Calculated properties

compound  space group  theory  calculated bandgap [eV]
monoclinic Pd4Ni2Sn2Ge  Pm  TPSS  0.0